Computed values

NbIr (space group P4/mmm), Y substituting for Ir, 1 in 16 / r2SCAN-L / density of states within about 0.4 eV of the Fermi level: 0.766 states/eV per atom
SrMgPdZn (space group #160), Pd_Mg^0, 32-atom cell / DFT-HSE06 / density of states within about 0.4 eV of the Fermi level: 0.387 states/eV per atom
TaWB (space group P4/mbm) / DFT-HSE06 / density of states within about 0.4 eV of the Fermi level: 0.310 states/eV per atom
Zr2Cu2Ga3 (space group #11) / DFT-HSE06 (remark: doubtful: the average over energy may be far from the value at the Fermi level itself, and can even change the other way) / density of states within about 0.4 eV of the Fermi level: 0.261 states/eV per atom
MgCu8In3 (space group P3m1), Pb substituting for In (next to 12 Cu, 3 In and 1 Mg), 1 in 9 / DFT-PBEsol / density of states within about 0.4 eV of the Fermi level: 0.258 states/eV per atom
ordered Ta0.5Nb0.5Pt3 (space group #25) / DFT-r2SCAN / density of states within about 0.4 eV of the Fermi level: 0.527 states/eV per atom / energy of mixing from TaPt3 and NbPt3 in the Pmmn structure: -0.111 meV/atom
Nb10Ga3Sn3 (space group #1) / DFT-r2SCAN / density of states within about 0.4 eV of the Fermi level: 0.591 states/eV per atom
MgSc3Au2 (space group P4/mmm), neutral Sc vacancy (13-fold site), 54-atom cell / HSE12s / density of states within about 0.4 eV of the Fermi level: 0.554 states/eV per atom
L12 TaIr3 (space group #221), Pd_Ir, 1 in 24 / MS-PBEl / density of states within about 0.4 eV of the Fermi level: 0.379 states/eV per atom
Au2SnSb2 (space group #166), V_Sn^0, 35-atom cell / DFT-PBEsol / density of states within about 0.4 eV of the Fermi level: 0.492 states/eV per atom
MoAl12 (space group Im-3), neutral Al-on-Mo antisite, 52-atom cell / DFT-r2SCAN / density of states within about 0.4 eV of the Fermi level: 0.292 states/eV per atom
Ta3Sn (space group Pm-3n), Y substituting for Ta, 1 in 24 / HSEsol / density of states within about 0.4 eV of the Fermi level: 0.718 states/eV per atom
NbSi7C8 (space group #115) / DFT-PBEsol / density of states within about 0.4 eV of the Fermi level: 0.259 states/eV per atom
Mg15Si (space group #187), V_Mg^0 (site 5 of 5), 48-atom cell / DFT-r2SCAN / density of states within about 0.4 eV of the Fermi level: 0.369 states/eV per atom
V6IrAu (space group #200) / r2SCAN+rVV10+SOC / density of states within about 0.4 eV of the Fermi level: 0.998 states/eV per atom
Mg3Pd12Ga (space group #123), V_Pd^0 (site 4 of 5), 32-atom cell / DFT-r2SCAN / density of states within about 0.4 eV of the Fermi level: 0.748 states/eV per atom
SrMn2Ge2 (space group I4/mmm), In substituting for Ge, 1 in 10 / DFT-r2SCAN / density of states within about 0.4 eV of the Fermi level: 0.407 states/eV per atom / spin polarisation near the Fermi level: 0.84 % / net spin moment of the cell: 39.17 μB / largest spin moment on one atom: 4.042 μB
Sc3Zn9Al2 (space group #12), Nb_Sc (12-fold site), 1 in 6 / r2SCAN+rVV10+SOC / density of states within about 0.4 eV of the Fermi level: 0.422 states/eV per atom
PtPd6Au2 (space group #12), V_Au^0, 36-atom cell / r2SCAN+rVV10 / density of states within about 0.4 eV of the Fermi level: 1.412 states/eV per atom
Zr3GeSi (space group #12), V_Zr^0 (next to 2 Ge and 2 Si), 30-atom cell / DFT-r2SCAN / density of states within about 0.4 eV of the Fermi level: 0.648 states/eV per atom
α-Ta2C, Cl_C, 25% Cl / DFT (LDA) / density of states within about 0.4 eV of the Fermi level: 0.475 states/eV per atom
ordered PtS0.25Se0.5Te1.25 (space group #156) / optB88-vdW / density of states within about 0.4 eV of the Fermi level: 0.354 states/eV per atom
Ca2ZnGa3Al4 (space group P-4m2), neutral Al-on-Ga antisite (4-fold site), 30-atom cell / HISS / density of states within about 0.4 eV of the Fermi level: 0.188 states/eV per atom
HfTi2Mn8Zn (space group #156) / DFT (LDA) / density of states within about 0.4 eV of the Fermi level: 1.192 states/eV per atom